Compound & Case & Functional & Remark & E_bind of H (isolated-atom reference, positive = stable against loss of the atom), same charge +2 with and without the atom [eV] \\
\hline
an O vacancy with added H near the interface of amorphous Al2O3 on amorphous SiO2 & 0.6 Å into the amorphous Al2O3 from interface 1 & DFT (r2SCAN) & one site in one model; a lower structure may be missing; the passivant doesn't stay bonded at the defect; its depth differs with its charge; not checked against measurements & 0.76 \\